Calculated properties

Ba2Cu3O5 in Cmmm, orthorhombic; r2SCAN; cell volume per atom: 14.9 Å3/atom